Simulation summary

| formula | symmetry | system | theory | remark | result |
|---|---|---|---|---|---|
| hcp scandium | P6<sub>3</sub>/mmc, No. 194 | - | DFT (LDA) | - | DOS within ~0.2 eV of E<sub>F</sub> 1.923 states/eV per atom; average Fermi velocity 2.489 10⁵ m/s |
| TaNb5 | P2/m | on the lattice of TaW5 | DFT (LDA) | - | DOS within ~0.2 eV of E<sub>F</sub> 1.263 states/eV per atom |
| orthorhombic Nb<sub>2</sub>PbS | Imm2, No. 44 | - | PW91 | - | DOS within ~0.2 eV of E<sub>F</sub> 0.723 states/eV per atom; average Fermi velocity 2.706 10⁵ m/s |
| rhombohedral InGaNAs | R3m, No. 160 | +2% biaxial strain in the (11-20) plane, other dimensions held | DFT-PBEsol | - | DOS within ~0.2 eV of E<sub>F</sub> 0.328 states/eV per atom; average in-plane stress (tensile positive) 3.368 GPa |
| trigonal HfWN<sub>2</sub> | P-3m1, No. 164 | - | r2SCAN+rVV10 | - | DOS within ~0.2 eV of E<sub>F</sub> 0.192 states/eV per atom; average Fermi velocity 4.412 10⁵ m/s |
| hexagonal Ta<sub>2</sub>Nb<sub>3</sub>N<sub>5</sub> | P-6m2, No. 187 | - | DFT (r2SCAN) | doubtful | DOS within ~0.2 eV of E<sub>F</sub> 0.052 states/eV per atom |
| rhombohedral MoCoSi<sub>4</sub> | R-3m, No. 166 | at 1.5 GPa | DFT (r2SCAN) | - | DOS within ~0.2 eV of E<sub>F</sub> 0.344 states/eV per atom |
| tetragonal AgIn | P4/mmm, No. 123 | - | PW91 | - | DOS within ~0.2 eV of E<sub>F</sub> 0.333 states/eV per atom; average Fermi velocity 11.72 10⁵ m/s |
| cubic HfFe<sub>2</sub> | Fd-3m, No. 227 | no spin | DFT (r2SCAN) | - | DOS within ~0.2 eV of E<sub>F</sub> 1.534 states/eV per atom |
| tetragonal NbW<sub>3</sub> | P4/mmm, No. 123 | +1.5% shear strain between [100] and [001] | DFT (LDA) | - | DOS within ~0.2 eV of E<sub>F</sub> 0.378 states/eV per atom; average Fermi velocity 8.264 10⁵ m/s; total energy per atom referenced to zero strain 1.399 meV/atom; shear stress τ 1.827 GPa |
| Pd2Au3Cu2Si3 | P2/m | -0.8% uniaxial strain along [010] | DFT-PBEsol | - | DOS within ~0.2 eV of E<sub>F</sub> 0.310 states/eV per atom; total energy per atom referenced to zero strain 0.233 meV/atom; stress along the uniaxial loading direction (positive for tension) -0.624 GPa |
| CdSnS<sub>3</sub> | - | sheet | DFT (r2SCAN) | - | DOS within ~0.2 eV of E<sub>F</sub> 0.317 states/eV per atom |